{"formula": "Y8CSe3S4", "sg": "R-3m", "case": "Lu substituting for Y (Lu_Y) (next to 3 S and 3 Se), 1/16 substitution", "xc": "r2SCAN meta-GGA", "DOS within ~0.4 eV of E_F [states/eV per atom]": 0.333}
{"formula": "La4Ni6Pt2SiGe7", "sg": "I-42m", "xc": "GGA-PBEsol", "DOS within ~0.4 eV of E_F [states/eV per atom]": 0.599, "enthalpy of mixing ΔH_mix from the P-4m2 end members La2Ni3PtGe4 and La2Ni3PtSi4 [meV/atom]": 2.736}
{"formula": "Mn3FeS6", "sg": "R-3", "case": "Ti substituting for Mn (Ti_Mn) (site 1 of 2), 1/9 substitution", "xc": "r2SCAN meta-GGA", "DOS within ~0.4 eV of E_F [states/eV per atom]": 0.592, "spin polarization near E_F [%]": 28.21, "total spin magnetic moment of the cell [Bohr magnetons]": 41.48, "largest local magnetic moment (spin contribution) [Bohr magnetons]": 4.018}
{"formula": "ZrTaSi", "sg": "P4/nmm", "case": "neutral Ta vacancy defect (Vac_Ta), supercell size: 24 atoms", "xc": "rev-vdW-DF2", "DOS within ~0.4 eV of E_F [states/eV per atom]": 0.580}
{"formula": "Ba2Nb13AgO18", "sg": "Fmm2", "xc": "r2SCAN+D3(BJ)", "DOS within ~0.4 eV of E_F [states/eV per atom]": 0.289}
{"formula": "tetragonal CuRh2O4", "case": "Se substituting for O (Se_O), 1/16 substitution", "xc": "BEEF-vdW", "DOS within ~0.4 eV of E_F [states/eV per atom]": 0.847, "spin polarization near E_F [%]": -16.36, "total spin magnetic moment of the cell [Bohr magnetons]": 2.709, "largest local magnetic moment (spin contribution) [Bohr magnetons]": 0.258}
{"formula": "Zr3Pt4Si4", "sg": "Immm", "xc": "GGA-PBEsol", "DOS within ~0.4 eV of E_F [states/eV per atom]": 0.344}
{"formula": "Ti3TaAl2N2", "sg": "P3m1", "case": "neutral Ta on the Ti site (Ta_Ti) (site 2 of 3), supercell size: 32 atoms", "xc": "HSE06 hybrid DFT", "DOS within ~0.4 eV of E_F [states/eV per atom]": 0.303}